Calculated properties

Compound	Case	Theory	Remark	Activation barrier [eV]	Reverse barrier (from the adsorbed products) [eV]
Ag(111) with 0.9 Br/nm² on the terrace	etch step *AgBr + *Br → AgBr2(g) (the Ag is an adatom, and takes Br from the terrace), 1.15 nm^2 surface supercell	RPBE//r2SCAN+rVV10	not checked against measurements	0.07	0.06